Calculated properties

Task: estimate the LAK + defect scattering theory result for vanadium at the Co position in cobalt disilicide (space group Fm3̄m) (remark: not checked against measurements).
Answer: Δρ_0/c in the dilute limit 25.1 μΩ cm per at.%

Q: What does r2SCAN + defect scattering theory give for substitutional Se in rhodium metal (space group Fm3̄m)?
A: The Δρ_0/c in the dilute limit is 4.26 μΩ cm per at.%.